formula; space group; system; lab value; functional; theoretical bandgap energy [eV]
NaCl-type InAs; -; (001) in-plane biaxial strain of +1%; unstrained InAs (F-43m): band gap 0.36 eV (300 K); DFT-HSE06; 0.00
Na4Ba3SrAs4; P-43m; -; -; CAM-B3LYP; 4.00
HfZr2Ag; Cmmm; -; -; optB86b-vdW; 0.00
Mg2Cd3SeTe4; R3m; +2.4% biaxial strain parallel to (10-10), zero out-of-plane strain; -; DFT-HSE06; 1.32